{"formula": "Sr2CaRuO6", "sg": "I4/m, No. 87", "case": "biaxially strained by -2.4% in the (001) plane", "xc": "MACE-MPA-0 (machine-learned potential)", "E(ε) − E(0) [meV atom⁻¹]": 10.23, "mean in-plane stress (negative in compression) [GPa]": -4.914}
{"formula": "Hf5RhRu4", "sg": "P4/mmm, No. 123", "case": "biaxially strained by -1% in the (001) plane", "xc": "mBEEF", "calculated VBM–CBM gap [eV]": 0.00}
{"formula": "Co3Si", "sg": "P63/mmc", "case": "+3% uniaxial strain along [1-100], other dimensions held", "xc": "r2SCAN+rVV10", "DOS within ~0.2 eV of E_F [states/eV per atom]": 0.953, "E(ε) − E(0) [meV atom⁻¹]": 12.94, "tension-positive uniaxial stress [GPa]": 13.21}
{"formula": "NbIrAgAl", "sg": "P42/mmc", "xc": "DFT (PBEsol)", "spectral reflectance at 589 nm [%]": 48.12, "refractive index at 589 nm": 3.308, "extinction coefficient κ (λ = 589 nm)": 2.636, "refractive index at 193 nm": 1.774, "extinction coefficient κ (λ = 193 nm)": 2.518}
{"formula": "Sc6N", "sg": "P-31m", "case": "on the lattice of Sc6O", "xc": "DFT (r2SCAN)", "mean NN distance [Å]": 2.221, "average of the 6 shortest interatomic distances from the N site [Å]": 2.221}
{"formula": "C11H7AuIN", "sg": "P-1, No. 2", "case": "P = 8 GPa", "xc": "r2SCAN+D3(BJ)", "remark": "without LO-TO splitting", "ω_max(Γ) [cm-1]": 3284}
{"formula": "MnPd11", "sg": "Immm", "xc": "PET-OMat-S (machine-learned potential)", "remark": "not the ground state; without LO-TO splitting", "ω_max(Γ) [cm-1]": 205}
{"formula": "TiAg6Al", "sg": "Pmm2", "xc": "PET-OMat-S (machine-learned potential)", "remark": "without LO-TO splitting", "ω_max(Γ) [cm-1]": 200}
{"formula": "MoFe3", "sg": "Pm-3m, No. 221", "xc": "DFT (r2SCAN)", "remark": "doubtful", "net spin moment [μB/atom]": 0.99}
{"formula": "Y2AuPd3", "sg": "P4mm, No. 99", "case": "+0.5% [100] uniaxial strain", "xc": "DFT (PBEsol)", "E(ε) − E(0) [meV atom⁻¹]": 0.087, "tension-positive uniaxial stress [GPa]": 0.306}
{"formula": "CuSiF6", "sg": "P-31c, No. 163", "xc": "SevenNet-0 (machine-learned potential)", "atomic volume [Å³ per atom]": 11.3}
{"formula": "Pd6MnNiS8", "sg": "P2/m, No. 10", "case": "uniaxial [100] strain of +1%, laterally clamped", "xc": "hybrid DFT (HSE06)", "net spin moment [μB/atom]": 0.30}